| compound | symmetry | case | functional | remark | result |
|---|---|---|---|---|---|
| zincblende Si0.5Ge0.5 | - | gold incorporated on the silicon sublattice, chemically ordered alloy, total spin moment of 1 μ_B in the 0 charge state and 0 μ_B in the -1 charge state | HSE06 | the spin is unsure; such energies were too low in their lab check | vertical emission energy if radiative (electron capture at charge 0) 0.51 eV; vertical photoionization energy (electron release from charge -1) 0.73 eV; vertical emission energy if radiative (hole capture at charge -1) 0.36 eV; vertical photoionization energy (hole release from charge 0) 0.58 eV |
| α-Al2O3 | R-3c | Ge on Al's site next to a vacancy of O, net spin 1 μB at charge +2 and 0 μB at charge +1 | DD-r2SCAN | one charge is never the lowest (negative U); such values missed their lab check | vertical emission energy if radiative (electron capture at charge +2) 4.82 eV; vertical photoionization energy (electron release from charge +1) 8.77 eV; vertical emission energy if radiative (hole capture at charge +1) 1.37 eV; vertical photoionization energy (hole release from charge +2) 5.33 eV |
| bixbyite diindium trioxide | Ia-3, No. 206 | indium monovacancy next to gallium incorporated on the indium sublattice, at In sites with 6 O neighbors (average 2.19 Å) and 6 O neighbors (average 2.19 Å), spin moment 3 μB in the +2 charge state and 2 μB in the +1 charge state | r²SCAN | the same atoms are lower as another defect; such energies were too low in their lab check | vertical emission energy if radiative (electron capture at charge +2) 1.25 eV |
| wurtzite aluminium nitride | P63mc, No. 186 | aluminum monovacancy next to scandium incorporated on the aluminum sublattice, total magnetization (μB): 3 for q = 0, 2 for q = -1 | HSE06 | the spin is unsure; such energies were too low in their lab check | vertical emission energy if radiative (electron capture at charge 0) 3.10 eV; vertical photoionization energy (electron release from charge -1) 4.42 eV; vertical emission energy if radiative (hole capture at charge -1) 1.17 eV; vertical photoionization energy (hole release from charge 0) 2.49 eV |
| rutile TiO2 | P42/mnm | Hg on Ti's site, net spin 0 μB at charge +2 and 1 μB at charge +1 | DD-r2SCAN | one charge is never the lowest (negative U); depends on the cell's size; the host also self-traps holes; such values missed their lab check | vertical emission energy if radiative (hole capture at charge +1) 0.06 eV; vertical photoionization energy (hole release from charge +2) 1.98 eV |
| C | Fd-3m | vanadium (V, which isn't a vacancy) on C's site, net spin 0 μB at charge +1 and 1 μB at charge 0 | HISS | such values missed their lab check | vertical emission energy if radiative (electron capture at charge +1) 3.76 eV; vertical photoionization energy (electron release from charge 0) 4.88 eV; vertical emission energy if radiative (hole capture at charge 0) 1.14 eV; vertical photoionization energy (hole release from charge +1) 2.26 eV |
| beta-trisilicon tetranitride | P63/m, No. 176 | phosphorus incorporated on the silicon sublattice next to germanium incorporated on the silicon sublattice, total magnetization (μB): 0 for q = +1, 1 for q = 0 | DD-r2SCAN | one charge is never the lowest (negative U); such values missed their lab check | vertical emission energy if radiative (electron capture at charge +1) 0.56 eV; vertical photoionization energy (electron release from charge 0) 3.43 eV; vertical emission energy if radiative (hole capture at charge 0) 3.52 eV; vertical photoionization energy (hole release from charge +1) 6.39 eV |
| rocksalt magnesium monoxide | - | palladium incorporated on the magnesium sublattice, total magnetization (μB): 0 for q = +2, 1 for q = +1 | DD-r2SCAN | such values missed their lab check | vertical emission energy if radiative (electron capture at charge +2) 4.44 eV; vertical photoionization energy (electron release from charge +1) 7.65 eV; vertical emission energy if radiative (hole capture at charge +1) 0.98 eV; vertical photoionization energy (hole release from charge +2) 4.18 eV |
| ordered Hf0.5Zr0.5O2 | Pc, No. 7 | native oxygen interstitial, total magnetization (μB): 1 for q = -1, 0 for q = -2 | DD-r2SCAN | one charge is never the lowest (negative U); the host also self-traps holes; such values missed their lab check | vertical emission energy if radiative (hole capture at charge -2) 0.60 eV; vertical photoionization energy (hole release from charge -1) 4.01 eV |
| monoclinic HfO2 | P21/c | W on Hf's site next to interstitial H, net spin 1 μB at charge +2 and 2 μB at charge +1, in a metastable form at charge +1 | DD-r2SCAN | the pair isn't bound at some charges; such values missed their lab check | vertical emission energy if radiative (electron capture at charge +2) 1.95 eV; vertical photoionization energy (electron release from charge +1) 4.00 eV |
| boron nitride (BN) | F-43m, No. 216 | magnesium incorporated on the boron sublattice, total magnetization (μB): 1 for q = 0, 0 for q = -1 | DD-r2SCAN | such values missed their lab check | vertical emission energy if radiative (electron capture at charge 0) 5.16 eV; vertical photoionization energy (hole release from charge 0) 1.52 eV |
| elemental silicon-I | - | substitutional gallium impurity next to a substitutional gold impurity, total magnetization (μB): 2 for q = 0, 1 for q = -1 | HISS | the spin is unsure; such values missed their lab check | vertical emission energy if radiative (electron capture at charge 0) 0.43 eV; vertical photoionization energy (electron release from charge -1) 0.76 eV; vertical emission energy if radiative (hole capture at charge -1) 0.66 eV; vertical photoionization energy (hole release from charge 0) 0.99 eV |
| HfSiO4 | I41/amd | vanadium (V, which isn't a vacancy) on Hf's site, net spin 0 μB at charge +1 and 1 μB at charge 0 | r²SCAN | such energies were too low in their lab check | vertical emission energy if radiative (electron capture at charge +1) 4.20 eV; vertical photoionization energy (electron release from charge 0) 5.71 eV; vertical emission energy if radiative (hole capture at charge 0) 0.28 eV; vertical photoionization energy (hole release from charge +1) 1.79 eV |
| 4H-carborundum | - | ruthenium interstitial defect, total magnetization (μB): 0 for q = 0, 1 for q = -1 | HISS | one charge is never the lowest (negative U); such values missed their lab check | vertical emission energy if radiative (electron capture at charge 0) 0.28 eV; vertical photoionization energy (electron release from charge -1) 1.77 eV; vertical emission energy if radiative (hole capture at charge -1) 1.91 eV; vertical photoionization energy (hole release from charge 0) 3.40 eV |
| beta-gallium sesquioxide | C2/m, No. 12 | native oxygen interstitial, M_tot = 1 μ_B at q = -1, M_tot = 0 μ_B at q = -2, metastable state at q = -2 | r²SCAN | one charge is never the lowest (negative U); a lower electronic state was found; the host also self-traps holes; such energies were too low in their lab check | vertical emission energy if radiative (hole capture at charge -2) 0.67 eV |
| zinc-blende GaP | F-43m | interstitial H, net spin 0 μB at charge +1 and 1 μB at charge 0, in a metastable form at charge +1 | DD-r2SCAN | one charge is never the lowest (negative U); such values missed their lab check | vertical emission energy if radiative (electron capture at charge +1) 0.79 eV; vertical photoionization energy (electron release from charge 0) 1.58 eV; vertical emission energy if radiative (hole capture at charge 0) 0.78 eV; vertical photoionization energy (hole release from charge +1) 1.56 eV |